DFT results

formula & functional & remark & result \\
\hline
single W adatom on a single pseudomorphic layer of Pt on Ir(111) & transition-state theory on PBEsol & not checked against measurements; the added element's arrangement is assumed; the prefactor is assumed, and may be tenfold off & rate per path of hopping in the easiest direction (25 °C) 6.4e+06 s⁻¹; rate per path of hopping in the easiest direction (100 °C) 1.3e+08 s⁻¹; rate per path of hopping in the easiest direction (250 °C) 4.2e+09 s⁻¹; rate per path of hopping in the easiest direction (400 °C) 3.1e+10 s⁻¹ \\
a single Al adatom on W(110) under 3% of biaxial tension & transition-state theory on PBEsol with r²SCAN+rVV10's prefactor & not checked against measurements & rate per path of hopping in the easiest direction (25 °C) 840 s⁻¹; rate per path of hopping in the easiest direction (100 °C) 76000 s⁻¹; rate per path of hopping in the easiest direction (250 °C) 1.3e+07 s⁻¹; rate per path of hopping in the easiest direction (400 °C) 2.3e+08 s⁻¹ \\
Pd_1 on clean AlN(10$\bar{1}$0) & transition-state theory on r²SCAN+rVV10 & this method missed its lab check on barriers; a lower route may have been missed & rate per path of hopping in the easiest direction (25 °C) 14000 s⁻¹; rate per path of hopping in the easiest direction (100 °C) 610000 s⁻¹; rate per path of hopping in the easiest direction (250 °C) 4.7e+07 s⁻¹; rate per path of hopping in the easiest direction (400 °C) 5.1e+08 s⁻¹ \\
single zirconium atom on the (100) face of silver & transition-state theory on RPBE with r²SCAN+rVV10's prefactor & the same calculation in r2SCAN+rVV10 missed its lab check on barriers & rate per path of hopping in the easiest direction (25 °C) 410 s⁻¹; rate per path of hopping in the easiest direction (100 °C) 40000 s⁻¹; rate per path of hopping in the easiest direction (250 °C) 7.3e+06 s⁻¹; rate per path of hopping in the easiest direction (400 °C) 1.3e+08 s⁻¹ \\
single indium atom on the (100) face of tantalum & transition-state theory on PBEsol with r²SCAN+rVV10's prefactor & the same calculation in r2SCAN+rVV10 missed its lab check on barriers & rate per path of hopping in the easiest direction (25 °C) 0.0024 s⁻¹; rate per path of hopping in the easiest direction (100 °C) 2.6 s⁻¹; rate per path of hopping in the easiest direction (250 °C) 7700 s⁻¹; rate per path of hopping in the easiest direction (400 °C) 640000 s⁻¹ \\
one Ge adatom on bare α-quartz SiO$_{2}$(0001) with a siloxane-closed (Si–O–Si) termination & transition-state theory on rev-vdW-DF2 with r²SCAN+rVV10's prefactor & the same calculation in r2SCAN+rVV10 missed its lab check on barriers & rate per path of hopping in the easiest direction (25 °C) 7e+09 s⁻¹; rate per path of hopping in the easiest direction (100 °C) 2.3e+10 s⁻¹; rate per path of hopping in the easiest direction (250 °C) 9e+10 s⁻¹ \\
isolated Co_ad on Cl:Si(100)-(2×1) (one Si–Cl bond per dimer atom) & transition-state theory on r²SCAN+rVV10 & this method missed its lab check on barriers; it lies within the top layers, so is no ordinary adatom; the saddle lies beneath the surface; functionals disagree on its spin & rate per path of hopping in the easiest direction (25 °C) 0.047 s⁻¹; rate per path of hopping in the easiest direction (100 °C) 30 s⁻¹; rate per path of hopping in the easiest direction (250 °C) 48000 s⁻¹; rate per path of hopping in the easiest direction (400 °C) 2.9e+06 s⁻¹ \\
a single Pb adatom on monolayer WS2 & transition-state theory on r²SCAN+rVV10 & this method missed its lab check on barriers & rate per path of hopping in the easiest direction (25 °C) 1.7e+07 s⁻¹; rate per path of hopping in the easiest direction (100 °C) 1.4e+08 s⁻¹; rate per path of hopping in the easiest direction (250 °C) 1.5e+09 s⁻¹; rate per path of hopping in the easiest direction (400 °C) 5.5e+09 s⁻¹ \\
isolated Ta adatom on Al(111) under 1.5% biaxial tensile strain & transition-state theory on RPBE with r²SCAN+rVV10's prefactor & not checked against measurements; the adatom is metastable, as it's lower once it enters or rearranges the surface & rate per path of hopping in the easiest direction (25 °C) 1.4e+08 s⁻¹; rate per path of hopping in the easiest direction (100 °C) 9.8e+08 s⁻¹; rate per path of hopping in the easiest direction (250 °C) 8.9e+09 s⁻¹; rate per path of hopping in the easiest direction (400 °C) 3e+10 s⁻¹ \\
single sulfur atom on the (0001) face of titanium & transition-state theory on PBEsol & the same calculation in r2SCAN+rVV10 missed its lab check on barriers; the program warned about an electronic state; the prefactor is assumed, and may be tenfold off & rate per path of hopping in the easiest direction (25 °C) 4.7e+08 s⁻¹; rate per path of hopping in the easiest direction (100 °C) 3.9e+09 s⁻¹; rate per path of hopping in the easiest direction (250 °C) 4.9e+10 s⁻¹; rate per path of hopping in the easiest direction (400 °C) 2.1e+11 s⁻¹ \\
adsorbed Ge monomer on the clean (001) surface of beta-Mo$_{2}$N & transition-state theory on RPBE with rev-vdW-DF2's prefactor & the same calculation in r2SCAN+rVV10 missed its lab check on barriers & rate per path of hopping in the easiest direction (25 °C) 7.3e-08 s⁻¹; rate per path of hopping in the easiest direction (100 °C) 0.00069 s⁻¹; rate per path of hopping in the easiest direction (250 °C) 24 s⁻¹; rate per path of hopping in the easiest direction (400 °C) 7700 s⁻¹ \\
single zinc atom on the (100) face of rhodium & transition-state theory on PBEsol with r²SCAN+rVV10's prefactor & the same calculation in r2SCAN+rVV10 missed its lab check on barriers & rate per path of hopping in the easiest direction (25 °C) 43 s⁻¹; rate per path of hopping in the easiest direction (100 °C) 6800 s⁻¹; rate per path of hopping in the easiest direction (250 °C) 2.2e+06 s⁻¹; rate per path of hopping in the easiest direction (400 °C) 5.5e+07 s⁻¹ \\
isolated Al adatom on graphene under 1.5% biaxial tensile strain & transition-state theory on PBEsol with r²SCAN+rVV10's prefactor & the same calculation in r2SCAN+rVV10 missed its lab check on barriers & rate per path of hopping in the easiest direction (25 °C) 8.6e+09 s⁻¹; rate per path of hopping in the easiest direction (100 °C) 2.6e+10 s⁻¹; rate per path of hopping in the easiest direction (250 °C) 9.2e+10 s⁻¹ \\
a single Rh adatom on Zn(0001) & transition-state theory on r²SCAN+rVV10 & this method missed its lab check on barriers; the adatom is partly embedded, or the surface buckles under it; the prefactor is assumed, and may be tenfold off & rate per path of hopping in the easiest direction (25 °C) 1.1e+06 s⁻¹; rate per path of hopping in the easiest direction (100 °C) 3.2e+07 s⁻¹; rate per path of hopping in the easiest direction (250 °C) 1.6e+09 s⁻¹; rate per path of hopping in the easiest direction (400 °C) 1.4e+10 s⁻¹ \\
isolated Ni adatom on a 1T-ZrS$_{2}$ monolayer & transition-state theory on rev-vdW-DF2 with r²SCAN+rVV10's prefactor & the same calculation in r2SCAN+rVV10 missed its lab check on barriers & rate per path of hopping in the easiest direction (25 °C) 3e-05 s⁻¹; rate per path of hopping in the easiest direction (100 °C) 0.085 s⁻¹; rate per path of hopping in the easiest direction (250 °C) 730 s⁻¹; rate per path of hopping in the easiest direction (400 °C) 110000 s⁻¹ \\
single antimony atom on the (0001) face of rhenium & transition-state theory on r²SCAN+rVV10 & this method missed its lab check on barriers & rate per path of hopping in the easiest direction (25 °C) 4.9e+09 s⁻¹; rate per path of hopping in the easiest direction (100 °C) 1.5e+10 s⁻¹; rate per path of hopping in the easiest direction (250 °C) 5.6e+10 s⁻¹ \\
single Ti adatom on 1L-MoTe$_{2}$ & transition-state theory on rev-vdW-DF2 with r²SCAN+rVV10's prefactor & the same calculation in r2SCAN+rVV10 missed its lab check on barriers; a closer site of lower spin may have been missed & rate per path of hopping in the easiest direction (25 °C) 100000 s⁻¹; rate per path of hopping in the easiest direction (100 °C) 3.6e+06 s⁻¹; rate per path of hopping in the easiest direction (250 °C) 2.1e+08 s⁻¹; rate per path of hopping in the easiest direction (400 °C) 2.1e+09 s⁻¹ \\
isolated Co adatom on Cu(111) whose top layer contains Zn at a fraction of 1/4 & transition-state theory on PBEsol with r²SCAN+rVV10's prefactor & not checked against measurements; the added element's arrangement is assumed & rate per path of hopping in the easiest direction (25 °C) 1.6e+09 s⁻¹; rate per path of hopping in the easiest direction (100 °C) 6.7e+09 s⁻¹; rate per path of hopping in the easiest direction (250 °C) 3.5e+10 s⁻¹; rate per path of hopping in the easiest direction (400 °C) 8.8e+10 s⁻¹ \\
a single Pt adatom on monolayer 1T-HfS2 & transition-state theory on PBEsol with r²SCAN+rVV10's prefactor & the same calculation in r2SCAN+rVV10 missed its lab check on barriers & rate per path of hopping in the easiest direction (25 °C) 11 s⁻¹; rate per path of hopping in the easiest direction (100 °C) 2100 s⁻¹; rate per path of hopping in the easiest direction (250 °C) 800000 s⁻¹; rate per path of hopping in the easiest direction (400 °C) 2.2e+07 s⁻¹ \\
single boron atom on the (100) face of palladium & transition-state theory on PBEsol & the same calculation in r2SCAN+rVV10 missed its lab check on barriers; the saddle lies beneath the surface & rate per path of hopping in the easiest direction (25 °C) 0.00045 s⁻¹; rate per path of hopping in the easiest direction (100 °C) 0.93 s⁻¹; rate per path of hopping in the easiest direction (250 °C) 5600 s⁻¹; rate per path of hopping in the easiest direction (400 °C) 710000 s⁻¹ \\
a single H adatom on bare wurtzite ZnO(10-10) & transition-state theory on HSE06//r²SCAN+rVV10 with r²SCAN+rVV10's prefactor & the same calculation in r2SCAN+rVV10 missed its lab check on barriers; the program warned about an electronic state & rate per path of hopping in the easiest direction (25 °C) 1.5e-06 s⁻¹; rate per path of hopping in the easiest direction (100 °C) 0.0094 s⁻¹; rate per path of hopping in the easiest direction (250 °C) 210 s⁻¹; rate per path of hopping in the easiest direction (400 °C) 53000 s⁻¹ \\
isolated Co adatom on Ru(0001) whose top layer contains Ga at a fraction of 1/4 & transition-state theory on RPBE with PBEsol's prefactor & not checked against measurements; the added element's arrangement is assumed & rate per path of hopping in the easiest direction (25 °C) 2200 s⁻¹; rate per path of hopping in the easiest direction (100 °C) 150000 s⁻¹; rate per path of hopping in the easiest direction (250 °C) 1.9e+07 s⁻¹; rate per path of hopping in the easiest direction (400 °C) 2.8e+08 s⁻¹ \\
one Sn adatom on a θ-TaN(0001) slab whose next N layer is wholly NH & transition-state theory on RPBE with rev-vdW-DF2's prefactor & the same calculation in r2SCAN+rVV10 missed its lab check on barriers; an idealized termination & rate per path of hopping in the easiest direction (25 °C) 1.2e+06 s⁻¹; rate per path of hopping in the easiest direction (100 °C) 2.5e+07 s⁻¹; rate per path of hopping in the easiest direction (250 °C) 7.5e+08 s⁻¹; rate per path of hopping in the easiest direction (400 °C) 5e+09 s⁻¹ \\
isolated Au adatom on Co(0001) under 1.5% biaxial tensile strain & transition-state theory on r²SCAN+rVV10 with RPBE's prefactor & not checked against measurements & rate per path of hopping in the easiest direction (25 °C) 1.7e+10 s⁻¹; rate per path of hopping in the easiest direction (100 °C) 3.8e+10 s⁻¹ \\
a single Cu adatom on one layer of pseudomorphic Cu on Pt(111) & transition-state theory on RPBE with r²SCAN+rVV10's prefactor & not checked against measurements; the added element's arrangement is assumed; only a scale, as the barrier is under 3 kT & rate per path of hopping in the easiest direction (25 °C) 1.9e+11 s⁻¹; rate per path of hopping in the easiest direction (100 °C) 3.2e+11 s⁻¹; rate per path of hopping in the easiest direction (250 °C) 5.8e+11 s⁻¹; rate per path of hopping in the easiest direction (400 °C) 8e+11 s⁻¹ \\
single platinum atom on the (0001) face of osmium & transition-state theory on RPBE with r²SCAN+rVV10's prefactor & the same calculation in r2SCAN+rVV10 missed its lab check on barriers & rate per path of hopping in the easiest direction (25 °C) 1e+07 s⁻¹; rate per path of hopping in the easiest direction (100 °C) 1.2e+08 s⁻¹; rate per path of hopping in the easiest direction (250 °C) 2e+09 s⁻¹; rate per path of hopping in the easiest direction (400 °C) 9.3e+09 s⁻¹ \\
individual Zr adatom on the TiN(111) slab whose next-layer N sites are saturated with adsorbed NH & transition-state theory on r²SCAN+rVV10 & this method missed its lab check on barriers; the adatom is metastable, as it's lower once it enters or rearranges the surface; it has partly or wholly broken a bond of the surface; an idealized termination & rate per path of hopping in the easiest direction (25 °C) 1.4e-10 s⁻¹; rate per path of hopping in the easiest direction (100 °C) 5e-06 s⁻¹; rate per path of hopping in the easiest direction (250 °C) 0.78 s⁻¹; rate per path of hopping in the easiest direction (400 °C) 600 s⁻¹ \\
single iron atom on the (211) face of molybdenum & transition-state theory on PBEsol with r²SCAN+rVV10's prefactor & the same calculation in r2SCAN+rVV10 missed its lab check on barriers & rate per path of hopping in the easiest direction (25 °C) 19000 s⁻¹; rate per path of hopping in the easiest direction (100 °C) 830000 s⁻¹; rate per path of hopping in the easiest direction (250 °C) 6.3e+07 s⁻¹; rate per path of hopping in the easiest direction (400 °C) 6.9e+08 s⁻¹ \\
lone Au adatom on biaxially stretched single-layer MoS$_{2}$ (3% tensile strain) & transition-state theory on r²SCAN+rVV10 & this method missed its lab check on barriers; the prefactor is assumed, and may be tenfold off; only a scale, as the barrier is under 3 kT & rate per path of hopping in the easiest direction (25 °C) 5.8e+11 s⁻¹; rate per path of hopping in the easiest direction (100 °C) 1.2e+12 s⁻¹; rate per path of hopping in the easiest direction (250 °C) 2.8e+12 s⁻¹; rate per path of hopping in the easiest direction (400 °C) 4.9e+12 s⁻¹ \\
Bi_1 on clean ZrN(100) & transition-state theory on r²SCAN+rVV10 & this method missed its lab check on barriers; the program warned about an electronic state & rate per path of hopping in the easiest direction (25 °C) 5.4 s⁻¹; rate per path of hopping in the easiest direction (100 °C) 1200 s⁻¹; rate per path of hopping in the easiest direction (250 °C) 550000 s⁻¹; rate per path of hopping in the easiest direction (400 °C) 1.7e+07 s⁻¹ \\
a single W adatom on bare TaC(100) & transition-state theory on r²SCAN+rVV10 & this method missed its lab check on barriers & rate per path of hopping in the easiest direction (25 °C) 1.4e+07 s⁻¹; rate per path of hopping in the easiest direction (100 °C) 1.8e+08 s⁻¹; rate per path of hopping in the easiest direction (250 °C) 3.4e+09 s⁻¹; rate per path of hopping in the easiest direction (400 °C) 1.8e+10 s⁻¹ \\
N_1 on clean TiC(100) & transition-state theory on RPBE with r²SCAN+rVV10's prefactor & the same calculation in r2SCAN+rVV10 missed its lab check on barriers & rate per path of hopping in the easiest direction (25 °C) 0.13 s⁻¹; rate per path of hopping in the easiest direction (100 °C) 67 s⁻¹; rate per path of hopping in the easiest direction (250 °C) 89000 s⁻¹; rate per path of hopping in the easiest direction (400 °C) 4.9e+06 s⁻¹ \\